Simulation summary

rhombohedral W2CAl (R-3m) by PET-OMAD-S (machine-learned potential) => lowest optical phonon at the zone centre (negative if imaginary) 87.57 cm⁻¹
Zn2SnHfO6 (R3) by MACE-MPA-0 (machine-learned potential) => lowest optical phonon at the zone centre (negative if imaginary) 37.45 cm⁻¹
ZrI4 (P-43m) by DFT-LDA => lowest optical phonon at the zone centre (negative if imaginary) 34.97 cm⁻¹
WMoS4, sheet, +2.25% biaxial strain in its plane by PET-OMat-S (machine-learned potential) => lowest optical phonon at the zone centre (negative if imaginary) 137.8 cm⁻¹
CdZn11 (Pmm2) by SevenNet-0 (machine-learned potential) => lowest optical phonon at the zone centre (negative if imaginary) 23.17 cm⁻¹
tetragonal Li2BC2 (I4/mmm) by GGA-PBEsol => lowest optical phonon at the zone centre (negative if imaginary) 228.7 cm⁻¹
La4FeRu3Si4 (I-42m) by SevenNet-l3i5 (machine-learned potential) => lowest optical phonon at the zone centre (negative if imaginary) 55.78 cm⁻¹
trigonal ordered Sn0.4Si0.6C (P3m1) by PET-OMat-S (machine-learned potential) => lowest optical phonon at the zone centre (negative if imaginary) 80.96 cm⁻¹
tetragonal RbMg2AsSe (I-4m2) by PET-OMAD-S+D3(BJ) (machine-learned potential) => lowest optical phonon at the zone centre (negative if imaginary) 23.28 cm⁻¹
Sc4AsN3 (Cm) by PET-MAD-S 1.6 (machine-learned potential) => lowest optical phonon at the zone centre (negative if imaginary) 100.3 cm⁻¹
alpha-PbO (P4/nmm), -1.5% biaxial strain in the (001) plane by DFT-LDA => lowest optical phonon at the zone centre (negative if imaginary) 91.56 cm⁻¹
Pb2TiSnO6 (I4/m) by SevenNet-0 (machine-learned potential) => lowest optical phonon at the zone centre (negative if imaginary) -67.26 cm⁻¹
orthorhombic KNaBiNbO6 (Pmmm) by GGA-PBE => lowest optical phonon at the zone centre (negative if imaginary) -250.5 cm⁻¹
rhombohedral Ti3NbN4 (R-3m) by PET-OMat-S (machine-learned potential) => lowest optical phonon at the zone centre (negative if imaginary) 80.44 cm⁻¹
rhombohedral ordered Ge0.25Si0.75 (R3m), -0.75% biaxial strain in the (0001) plane by Tersoff (force field) => lowest optical phonon at the zone centre (negative if imaginary) 146.1 cm⁻¹
InPO3 (R3m) by DFT-LDA => lowest optical phonon at the zone centre (negative if imaginary) 65.06 cm⁻¹
cubic Na2VNbO6 (Fm-3m) by MACE-MPA-0 (machine-learned potential) => lowest optical phonon at the zone centre (negative if imaginary) -228.7 cm⁻¹
tetragonal Cs2Sn2BrCl5 (I4/mmm) by SevenNet-0 (machine-learned potential) => lowest optical phonon at the zone centre (negative if imaginary) -56.64 cm⁻¹
orthorhombic InGaPAs (Pmm2), +2.4% uniaxial strain along [010] by SevenNet-l3i5+D3(BJ) (machine-learned potential) => lowest optical phonon at the zone centre (negative if imaginary) 78.41 cm⁻¹
orthorhombic NiSi (Pmmn), -2.25% uniaxial strain along [100], other dimensions held by PET-OMat-S (machine-learned potential) => lowest optical phonon at the zone centre (negative if imaginary) 191.2 cm⁻¹
3C-SiC (F-43m), +1% uniaxial strain along [001] by GGA-PBE => lowest optical phonon at the zone centre (negative if imaginary) 770.3 cm⁻¹
KNaH2 (P4/mmm) by PET-OMat-S (machine-learned potential) => lowest optical phonon at the zone centre (negative if imaginary) -96.42 cm⁻¹
orthorhombic InGaAsSb (Pmm2) by MACE-MPA-0 (machine-learned potential) => lowest optical phonon at the zone centre (negative if imaginary) 54.96 cm⁻¹
BaSnPCl (R3m) by PET-OMat-S (machine-learned potential) => lowest optical phonon at the zone centre (negative if imaginary) 66.97 cm⁻¹
trigonal Y3C2Br (P-3m1), +1.5% biaxial strain in the (0001) plane, other dimensions held by PET-OMat-S (machine-learned potential) => lowest optical phonon at the zone centre (negative if imaginary) 52.33 cm⁻¹
trigonal BaSr2O3 (P-3m1), -3% uniaxial strain along [0001], other dimensions held by RPBE => lowest optical phonon at the zone centre (negative if imaginary) 71.04 cm⁻¹
monoclinic Co3Fe (C2/m) by EAM (force field) => lowest optical phonon at the zone centre (negative if imaginary) 120.0 cm⁻¹
orthorhombic MgAl3 (Cmmm) by GGA-PBEsol => lowest optical phonon at the zone centre (negative if imaginary) 113.2 cm⁻¹
cubic ordered AlSb0.25P0.75 (P-43m), +2% uniaxial strain along [001], other dimensions held by AM05 => lowest optical phonon at the zone centre (negative if imaginary) 100.5 cm⁻¹
MnCoNiPb (F-43m) by SevenNet-l3i5 (machine-learned potential) => lowest optical phonon at the zone centre (negative if imaginary) 120.6 cm⁻¹
rock-salt VC, +1.6% biaxial strain in the (001) plane by RPBE => lowest optical phonon at the zone centre (negative if imaginary) 473.3 cm⁻¹
rhombohedral NaBiSSe (R3m) by GGA-PBE => lowest optical phonon at the zone centre (negative if imaginary) 72.92 cm⁻¹